crystal, system, theory, remark, result
interstitial O in amorphous In-Ga-Zn oxide (In:Ga:Zn = 4:2:3), "mean over sites, Fermi level at the conduction band minimum, against ½O2", r2SCAN meta-GGA, "a learned potential made the glass; not checked against measurements, and a related check on crystals missed", energy required to form the defect in charge state 0 0.76 eV; energy required to form the defect in charge state -2 -0.55 eV
"O-O dimer formed by self-trapped holes (peroxide, defect charge +2) in an amorphous oxide with cation ratio In:Ga:Zn = 1:1:2", "residing within a few Å of oxygen at the upper edge of the valence band, initially bound to zinc at 1.88, 1.90 and 1.91 Å, EF at the bottom of the conduction band, relative to the film without defects", DD-PBE0, "a learned potential made the glass; not checked against measurements, and a related check on crystals missed; one site in one model; includes a lasting rearrangement of the glass", energy required to form the defect in charge state +2 4.53 eV
SiBrI2 on Si-terminated tetragonal MoSi2(112), -, optB88-vdW//rev-vdW-DF2, the same calculation in rev-vdW-DF2 missed its lab check, "formation energy relative to HBr(g), SiH4(g), HI(g) and H2(g) -3.73 eV"
CH3NCH/TaSi2(10-12) (Si-terminated), -, optB88-vdW//rev-vdW-DF2, the same calculation in rev-vdW-DF2 missed its lab check, "formation energy referenced to gas-phase CH4, NH3 and H2 1.55 eV"
(N2)_i in amorphous In–Ga–Zn–O (In:Ga:Zn = 2:1:1), "adjacent to a void, where the charge 0 state is an N2 molecule with one N bound to In (2.43 Å) and one bound to no metal, Fermi energy at the conduction band edge, relative to gaseous N2", HSE06 hybrid DFT, a learned potential made the glass; not checked against measurements; without dispersion; one site in one model, energy required to form the defect in charge state 0 2.13 eV
CH3C(CH2)N/Mo3Si(110) (Si-terminated), -, rev-vdW-DF2, this method missed its lab check, "formation energy referenced to gas-phase CH4, NH3 and H2 2.09 eV"
Cl on O's site in amorphous In-Ga oxide (In:Ga = 3:1), "mean over sites, Fermi level at the conduction band minimum, against ½Cl2 and ½O2", HISS, "a learned potential made the glass; not checked against measurements; the sites that gave a value needn't be typical; some sites trap no further electrons; some of its traps are shallow in r2SCAN, and may ionise in a larger cell", energy required to form the defect in charge state -1 3.65 eV
adsorbed Mo(NH3)Cl4 on β-phase Mo2N(001) with a mixed Mo–N termination, -, r2SCAN+rVV10//rev-vdW-DF2, the same calculation in rev-vdW-DF2 missed its lab check; may include the slab's own magnetism, "formation energy relative to Mo(s), HCl(g), NH3(g) and H2(g) -8.43 eV"
Al(N(CH3)2)2Cp adsorbed on Al-terminated θ-CuAl2(001), -, rev-vdW-DF2, this method missed its lab check, "E_form vs. Al(N(CH3)2)2Cp(g) -2.61 eV; formation energy relative to Al(s), CH4(g), NH3(g) and H2(g) 6.62 eV"
CHCHCHCHCCH adsorbed on the N/Ti-terminated TiN(100) surface, -, r2SCAN+rVV10//rev-vdW-DF2, the same calculation in rev-vdW-DF2 missed its lab check, formation energy referenced to gas-phase CH4 and H2 9.27 eV
SiHN(CH3)2 adsorbed on Si-terminated PtSi(011) (axes b < a < c), -, RPBE//rev-vdW-DF2, the same calculation in rev-vdW-DF2 missed its lab check, "formation energy relative to CH4(g), NH3(g), SiH4(g) and H2(g) 1.55 eV"
atomic H adsorbed on Ir(111) precovered with 3.9 NH per nm², 1.03 nm² cell, optB88-vdW//rev-vdW-DF2, the same calculation in rev-vdW-DF2 missed its lab check on clean surfaces; the layer has a lower arrangement that the search missed; the search may have missed a lower arrangement of the layer, E_f [reference species: H2(g)] -0.38 eV; weakening of adsorption relative to the clean surface (positive if weaker) 0.09 eV